Calculated properties

| compound | space group | method | result |
|---|---|---|---|
| CePdIn$_5$ | P4/mmm, tetragonal | DFT (r2SCAN) | average QTAIM charge of Ce 1.22 e; average QTAIM charge of Pd -0.89 e; average QTAIM charge of In -0.07 e |
| SmK3As2S8 | #15 | r2SCAN+rVV10 | B/G ratio 1.80; speed of sound (longitudinal) 3.37 km s⁻¹; S-wave velocity V$_S$ 1.91 km s⁻¹; mean acoustic wave velocity 2.12 km s⁻¹; T$_{Debye}$ 210 K; minimum lattice thermal conductivity 0.44 W/m·K |
| Ca$_3$La$_2$Ru$_2$ | C2/m, monoclinic | DFT (r2SCAN) | volume per atom 30.1 Å3/atom |
| Cu$_2$Au$_3$Ga$_2$ | C2/m, monoclinic | DFT (r2SCAN) | Cu 3d orbital occupancy per atom 9.7; mean energy of the filled copper 3d states measured from the Fermi level -3.17 eV; Au 5d orbital occupancy per atom 9.7; mean energy of the filled gold 5d states measured from the Fermi level -4.90 eV; Ga 4s orbital occupancy per atom 1.3; mean energy of the filled gallium 4s states measured from the Fermi level -6.61 eV |